| compound | case | functional | remark | (+1/-1) charge transition level above the VBM of amorphous Al2O3 [eV] |
|---|---|---|---|---|
| interstitial H near the interface of amorphous Al2O3 on amorphous SiO2 | 2.1 Å into the amorphous Al2O3 from interface 1, bonded to 1 O at charge +1, bonded to 2 Al at charge -1 | TASK | one site in one model; its depth differs with its charge; the same calculation in HSE06 missed its lab check | 2.66 |